Relaxed structures from a DFT study of O on N's site next to Si on Al's site in AlN (P63mc)

They can include metastable forms, forms that only their symmetry keeps from distorting, and reference structures, such as a clean host or a free molecule. Many lattices were held, and may come from another functional. Learned potentials proposed many of the starting structures, and made any amorphous part.

A supercell with the defect (35 Al, 35 N, 1 O and 1 Si atoms), relaxed in r2SCAN:
72
Lattice="-7.7678 -2.6908 -4.9789 7.7678 2.6908 -4.9789 4.6607 -8.0725 4.9789" pbc="T T T"
N 1.55 -0.939 -8.133
N -1.543 -0.88 -8.037
Al 0.007 -1.793 -7.484
O 2.222 0.51 -5.963
N -1.557 -4.505 -5.561
N 1.544 -4.504 -5.556
N -3.077 -1.781 -5.589
N 0.023 -1.773 -5.584
N 4.749 0.903 -5.554
N 4.668 -4.497 -5.54
N 3.141 -1.876 -5.545
Al 1.539 -6.297 -4.966
Al 4.672 -6.288 -4.979
Al -3.102 -3.581 -4.981
Al 0 -3.585 -4.985
Al -1.527 -0.87 -4.975
Al 1.596 -0.896 -5.014
Al 4.671 -0.906 -4.992
Al 6.252 1.8 -4.961
Al 3.11 -3.627 -4.949
N -4.682 -6.259 -3.069
N -1.567 -6.283 -3.072
N 1.559 -6.285 -3.065
N 4.706 -6.308 -3.057
N -3.11 -3.582 -3.076
N -0.002 -3.583 -3.087
N 3.111 -3.615 -3.05
N 6.194 -3.597 -3.059
N -1.549 -0.879 -3.083
N 1.56 -0.885 -3.112
N 4.665 -0.898 -3.088
N 7.754 -0.898 -3.075
Al 6.3 -7.225 -2.62
Al -0.007 -7.18 -2.5
Al 3.13 -7.163 -2.464
Al -4.667 -4.472 -2.467
Al -1.554 -4.482 -2.49
Al 1.543 -4.486 -2.478
Al 4.66 -4.52 -2.457
Al 7.751 -4.491 -2.5
Al -3.101 -1.79 -2.477
Al 0.001 -1.784 -2.508
Al 3.115 -1.798 -2.511
Al 6.206 -1.799 -2.484
Al 9.31 -1.786 -2.476
Al 4.666 0.895 -2.509
Al -3.142 -7.126 -2.445
N -1.55 -9.863 -0.629
N -0.001 -7.165 -0.606
N -1.544 -4.496 -0.591
N 1.538 -4.472 -0.581
N 7.749 -4.522 -0.597
N 10.87 -4.484 -0.562
N 0.016 -1.793 -0.613
N 3.127 -1.796 -0.614
N 3.123 -7.1 -0.534
N 4.614 -4.545 -0.527
Al 1.568 -0.908 -0.053
Al 0.02 -8.96 -0.049
Al -1.557 -6.281 0.012
Al 1.526 -6.252 0.018
Al 7.793 -6.323 -0.036
Al -0.01 -3.578 0
Al 3.079 -3.575 0.018
Al 6.201 -3.621 0.014
Si 4.661 -6.287 0.14
N 0.04 -8.943 1.828
N 1.52 -6.266 1.912
N 7.756 -6.288 1.869
N 4.542 -6.211 1.96
Al 6.17 -7.152 2.424
Al 3.045 -7.173 2.53

A supercell with the defect (35 Al, 35 N, 1 O and 1 Si atoms), relaxed in HSE06:
72
Lattice="-7.7678 -2.6908 -4.9789 7.7678 2.6908 -4.9789 4.6607 -8.0725 4.9789" pbc="T T T"
N 1.549 -0.938 -8.132
N -1.543 -0.879 -8.036
Al 0.006 -1.793 -7.484
O 2.229 0.506 -5.962
N -1.558 -4.506 -5.56
N 1.544 -4.504 -5.556
N -3.077 -1.78 -5.589
N 0.023 -1.772 -5.583
N 4.751 0.904 -5.552
N 4.668 -4.498 -5.542
N 3.141 -1.877 -5.544
Al 1.539 -6.297 -4.966
Al 4.673 -6.288 -4.978
Al -3.102 -3.58 -4.981
Al 0 -3.586 -4.985
Al -1.527 -0.869 -4.975
Al 1.597 -0.898 -5.014
Al 4.67 -0.905 -4.992
Al 6.254 1.801 -4.962
Al 3.11 -3.629 -4.949
N -4.682 -6.258 -3.069
N -1.567 -6.282 -3.072
N 1.559 -6.285 -3.065
N 4.706 -6.308 -3.056
N -3.11 -3.581 -3.076
N -0.002 -3.583 -3.087
N 6.193 -3.597 -3.059
N -1.55 -0.879 -3.082
N 1.56 -0.884 -3.112
N 4.665 -0.898 -3.088
N 7.753 -0.898 -3.075
N 3.111 -3.615 -3.05
Al 6.3 -7.225 -2.617
Al -0.007 -7.18 -2.501
Al 3.13 -7.163 -2.464
Al -4.668 -4.471 -2.466
Al -1.555 -4.481 -2.491
Al 1.543 -4.486 -2.478
Al 4.66 -4.52 -2.456
Al 7.751 -4.49 -2.501
Al -3.102 -1.789 -2.476
Al 0 -1.784 -2.509
Al 3.115 -1.798 -2.511
Al 6.205 -1.799 -2.484
Al 9.31 -1.786 -2.476
Al 4.665 0.895 -2.509
Al -3.142 -7.128 -2.448
N -1.55 -9.863 -0.627
N -0.002 -7.165 -0.606
N -1.544 -4.495 -0.591
N 1.537 -4.472 -0.581
N 7.749 -4.522 -0.597
N 10.871 -4.483 -0.564
N 0.016 -1.793 -0.613
N 3.127 -1.796 -0.614
N 3.125 -7.097 -0.533
N 4.612 -4.548 -0.525
Al 1.568 -0.908 -0.052
Al 0.021 -8.96 -0.049
Al -1.558 -6.281 0.011
Al 1.527 -6.251 0.018
Al 7.795 -6.323 -0.036
Al -0.011 -3.577 0
Al 3.078 -3.575 0.018
Al 6.2 -3.622 0.014
Si 4.66 -6.287 0.132
N 0.039 -8.942 1.829
N 1.52 -6.266 1.912
N 7.755 -6.288 1.869
N 4.545 -6.213 1.952
Al 6.171 -7.153 2.427
Al 3.047 -7.172 2.527

A supercell with the defect (35 Al, 35 N, 1 O and 1 Si atoms), relaxed in PBEsol:
72
Lattice="-7.7678 -2.6908 -4.9789 7.7678 2.6908 -4.9789 4.6607 -8.0725 4.9789" pbc="T T T"
N 1.547 -0.94 -8.135
N -1.544 -0.879 -8.035
Al 0.005 -1.793 -7.484
O 2.227 0.506 -5.971
N -1.558 -4.505 -5.559
N 1.544 -4.504 -5.555
N -3.077 -1.781 -5.59
N 0.021 -1.774 -5.582
N 4.67 -4.497 -5.541
N 3.137 -1.876 -5.54
N 4.747 0.906 -5.549
Al 1.539 -6.297 -4.966
Al 4.672 -6.288 -4.979
Al -3.102 -3.579 -4.98
Al -0.001 -3.586 -4.985
Al -1.528 -0.87 -4.976
Al 1.591 -0.895 -5.01
Al 4.668 -0.904 -4.992
Al 6.254 1.801 -4.96
Al 3.11 -3.63 -4.948
N -4.681 -6.257 -3.068
N -1.567 -6.282 -3.072
N 1.56 -6.285 -3.064
N 4.703 -6.306 -3.059
N -3.112 -3.58 -3.074
N -0.003 -3.583 -3.087
N 6.193 -3.596 -3.058
N -1.553 -0.88 -3.082
N 1.558 -0.885 -3.108
N 4.664 -0.897 -3.088
N 7.754 -0.899 -3.074
N 3.111 -3.616 -3.048
Al 6.296 -7.222 -2.63
Al -0.007 -7.178 -2.501
Al 3.13 -7.163 -2.464
Al -4.67 -4.468 -2.463
Al -1.556 -4.481 -2.491
Al 1.542 -4.486 -2.478
Al 4.66 -4.52 -2.456
Al 7.752 -4.489 -2.501
Al -3.107 -1.789 -2.473
Al -0.002 -1.785 -2.509
Al 3.115 -1.799 -2.512
Al 6.205 -1.798 -2.483
Al 9.312 -1.785 -2.476
Al 4.665 0.895 -2.51
Al -3.141 -7.127 -2.447
N -1.549 -9.864 -0.626
N 0 -7.163 -0.606
N -1.545 -4.494 -0.591
N 1.539 -4.472 -0.58
N 7.749 -4.52 -0.597
N 10.871 -4.483 -0.562
N 0.015 -1.794 -0.614
N 3.129 -1.798 -0.615
N 3.132 -7.1 -0.534
N 4.619 -4.554 -0.526
Al 0.021 -8.958 -0.052
Al 1.569 -0.91 -0.056
Al -1.556 -6.28 0.012
Al 1.531 -6.252 0.017
Al 7.789 -6.32 -0.032
Al -0.01 -3.578 0.001
Al 3.083 -3.577 0.018
Al 6.201 -3.62 0.013
Si 4.676 -6.297 0.13
N 0.039 -8.939 1.826
N 1.522 -6.265 1.912
N 7.754 -6.287 1.872
N 4.548 -6.215 1.954
Al 6.17 -7.153 2.429
Al 3.047 -7.174 2.528

A supercell with the defect (35 Al, 35 N, 1 O and 1 Si atoms), relaxed in RPBE:
72
Lattice="-7.7678 -2.6908 -4.9789 7.7678 2.6908 -4.9789 4.6607 -8.0725 4.9789" pbc="T T T"
N 1.547 -0.942 -8.139
N -1.544 -0.879 -8.035
Al 0.006 -1.794 -7.485
O 2.22 0.511 -5.975
N -1.558 -4.506 -5.559
N 1.544 -4.505 -5.555
N -3.076 -1.781 -5.59
N 0.021 -1.774 -5.583
N 4.67 -4.496 -5.539
N 3.135 -1.874 -5.539
N 4.745 0.907 -5.548
Al 1.539 -6.298 -4.966
Al 4.672 -6.288 -4.981
Al -3.102 -3.579 -4.98
Al 0 -3.586 -4.986
Al -1.527 -0.87 -4.976
Al 1.586 -0.89 -5.008
Al 4.667 -0.903 -4.993
Al 6.254 1.801 -4.96
Al 3.109 -3.629 -4.947
N -4.681 -6.256 -3.068
N -1.567 -6.281 -3.071
N 1.561 -6.286 -3.064
N 4.704 -6.307 -3.06
N -3.112 -3.58 -3.074
N -0.002 -3.584 -3.087
N 6.193 -3.596 -3.057
N -1.553 -0.88 -3.082
N 1.558 -0.886 -3.106
N 4.665 -0.897 -3.088
N 7.753 -0.899 -3.073
N 3.112 -3.617 -3.047
Al 6.295 -7.222 -2.639
Al -0.007 -7.178 -2.501
Al 3.131 -7.163 -2.464
Al -4.671 -4.467 -2.463
Al -1.556 -4.48 -2.491
Al 1.542 -4.487 -2.478
Al 4.661 -4.521 -2.456
Al 7.751 -4.489 -2.501
Al -3.107 -1.788 -2.473
Al -0.002 -1.786 -2.509
Al 3.116 -1.8 -2.513
Al 6.205 -1.798 -2.483
Al 9.312 -1.785 -2.476
Al 4.665 0.895 -2.511
Al -3.141 -7.124 -2.446
N -1.549 -9.864 -0.627
N 0.002 -7.162 -0.607
N -1.545 -4.494 -0.59
N 1.54 -4.472 -0.58
N 7.749 -4.52 -0.597
N 10.871 -4.484 -0.561
N 0.014 -1.795 -0.614
N 3.131 -1.8 -0.616
N 3.136 -7.1 -0.534
N 4.621 -4.558 -0.526
Al 0.022 -8.958 -0.055
Al 1.57 -0.912 -0.059
Al -1.555 -6.279 0.012
Al 1.533 -6.252 0.017
Al 7.784 -6.319 -0.031
Al -0.01 -3.578 0.001
Al 3.084 -3.578 0.018
Al 6.202 -3.621 0.013
Si 4.681 -6.301 0.138
N 0.04 -8.938 1.823
N 1.522 -6.265 1.912
N 7.754 -6.287 1.874
N 4.546 -6.213 1.961
Al 6.169 -7.152 2.426
Al 3.045 -7.175 2.529
